DFT results

rigid-ion Morse (force field) gives Sr4TiGeO8 [Cmmm] a lowest optical phonon at the zone centre (negative if imaginary) of 113.3 cm⁻¹.

DFT (PBEsol) gives HfTiTl4Al6 [I-42m] a lowest optical phonon at the zone centre (negative if imaginary) of 44.20 cm⁻¹.

PET-OMat-S (machine-learned potential) gives ZrGe4SiN8 [I-4] a lowest optical phonon at the zone centre (negative if imaginary) of 65.74 cm⁻¹.

MACE-MPA-0 (machine-learned potential) predicts that BaZrPbO5 [C2/c] has a lowest optical phonon at the zone centre (negative if imaginary) of 41.97 cm⁻¹.

DFT (PBEsol) predicts that Mg2CuAlS4 [I-42m] has a lowest optical phonon at the zone centre (negative if imaginary) of 87.02 cm⁻¹.

SevenNet-0+D3(BJ) (machine-learned potential) gives Ga4Al3As7 [P1] a lowest optical phonon at the zone centre (negative if imaginary) of 75.11 cm⁻¹.

PET-OMat-S (machine-learned potential) predicts that Ta11Cr [Cmmm] has a lowest optical phonon at the zone centre (negative if imaginary) of 74.76 cm⁻¹.

DFT (PBEsol) gives Na2MgGeS4 [I-42m] a lowest optical phonon at the zone centre (negative if imaginary) of 81.27 cm⁻¹, a mean electronic relative permittivity of 5.122, a long-wavelength refractive index (mean over directions) of 2.263 and a birefringence (extraordinary less ordinary index) of 0.133.

PET-OMAD-S+D3(BJ) (machine-learned potential) gives Bi2Sb2Se3 [R-3m] a lowest optical phonon at the zone centre (negative if imaginary) of 40.79 cm⁻¹.

MACE-MPA-0+D3(BJ) (machine-learned potential) predicts that LuNbO4 [I41/amd] has a lowest optical phonon at the zone centre (negative if imaginary) of 48.31 cm⁻¹.

DFT (PBEsol) gives La4Ni6Au2SiGe7 [I-42m] a lowest optical phonon at the zone centre (negative if imaginary) of 62.17 cm⁻¹.

MACE-MPA-0 (machine-learned potential) gives Pd3AuSn2Sb6 [R-3] a lowest optical phonon at the zone centre (negative if imaginary) of 45.90 cm⁻¹.

SevenNet-0 (machine-learned potential) predicts that Pt2CuAl4 [R-3m] has a lowest optical phonon at the zone centre (negative if imaginary) of 51.00 cm⁻¹.

DFT (PBEsol) predicts that PdHgIn4 [P4/mmm] has a lowest optical phonon at the zone centre (negative if imaginary) of 54.59 cm⁻¹.

DFT (LDA) predicts that arsenic(III) chloride [R-3] (2 GPa) (remark: doubtful: it relaxed to a cell whose proportions differ from the given one's by over 8%) has a lowest optical phonon at the zone centre (negative if imaginary) of 63.45 cm⁻¹.

DFT (PBEsol) predicts that Au2Cu3NiGa2 [Amm2] has a lowest optical phonon at the zone centre (negative if imaginary) of 29.55 cm⁻¹.

SevenNet-0 (machine-learned potential) predicts that PdCo2Pt5Ni2 [P2/m] has a lowest optical phonon at the zone centre (negative if imaginary) of 42.24 cm⁻¹.

PET-OMat-S (machine-learned potential) predicts that Ge2Se5 [C2/m] has a lowest optical phonon at the zone centre (negative if imaginary) of -40.31 cm⁻¹.

DFT (r2SCAN) gives MnAuNiAl [Pmmm] (remark: not the ground state; doubtful: it relaxed to a cell whose proportions differ from the given one's by over 8%) a lowest optical phonon at the zone centre (negative if imaginary) of 68.95 cm⁻¹.

MACE-MPA-0 (machine-learned potential) predicts that KAlSnPbO6 [R3] has a lowest optical phonon at the zone centre (negative if imaginary) of 121.3 cm⁻¹.

PBEsol+D3(BJ) predicts that NbPt3 [Pm-3m] has a lowest optical phonon at the zone centre (negative if imaginary) of 117.0 cm⁻¹.

PBEsol+D3 gives RbBeSb [P63/mmc] a lowest optical phonon at the zone centre (negative if imaginary) of 44.07 cm⁻¹.

DFT (r2SCAN) predicts that RhCo3Ni2Al6 [I4/mmm] (remark: doubtful) has a lowest optical phonon at the zone centre (negative if imaginary) of 150.2 cm⁻¹.

DFT (PBEsol) gives TaNb2W4Ti [R-3m] a lowest optical phonon at the zone centre (negative if imaginary) of 110.2 cm⁻¹.

PET-OMat-S (machine-learned potential) gives TiPtNiGa [F-43m] a lowest optical phonon at the zone centre (negative if imaginary) of 41.18 cm⁻¹.

DFT (r2SCAN) predicts that Fe5Al4Ge [P4/mmm] (remark: doubtful) has a lowest optical phonon at the zone centre (negative if imaginary) of 93.48 cm⁻¹.

PET-OMat-S (machine-learned potential) predicts that LaScWO6 [P312] has a lowest optical phonon at the zone centre (negative if imaginary) of 107.5 cm⁻¹.

PET-OMat-S (machine-learned potential) predicts that Ba3Ag3Cd2GaGe6 [F222] has a lowest optical phonon at the zone centre (negative if imaginary) of 28.38 cm⁻¹.

DFT (PBEsol) predicts that Mn2CoZnC [P4/mmm] has a lowest optical phonon at the zone centre (negative if imaginary) of 150.8 cm⁻¹.

DFT (PBEsol) gives Sc3Ag2Hg [P4/mmm] a lowest optical phonon at the zone centre (negative if imaginary) of 64.54 cm⁻¹.

MACE-MPA-0+D3(BJ) (machine-learned potential) predicts that Cu2SrSe2 [P-3m1] has a lowest optical phonon at the zone centre (negative if imaginary) of 49.26 cm⁻¹.

DFT (PBEsol) gives Zr2Ru6C [Fm-3m] a lowest optical phonon at the zone centre (negative if imaginary) of 128.1 cm⁻¹, a reflectance at 589 nm of 48.12 %, a refractive index at 193 nm of 1.357 and an extinction coefficient at 193 nm of 2.591.